## amorphous HfO2 with 6.7 F per nm², tetrakis(dimethylamido)hafnium adsorbed, 1.19 nm² cell
transition-state theory on HSE06-D3(BJ)//r2SCAN+rVV10 results
remark: not checked against measurements; one patch of a glass that a learned potential made; the slab has a lower form
Arrhenius activation energy of molecular desorption (250 °C): 2.75 eV
log10 of the rate constant of molecular desorption in s⁻¹ (150 °C): -9.6
log10 of the rate constant of molecular desorption in s⁻¹ (250 °C): -3.3
log10 of the rate constant of molecular desorption in s⁻¹ (350 °C): 0.9
log10 of the rate constant of molecular desorption in s⁻¹ (450 °C): 4.0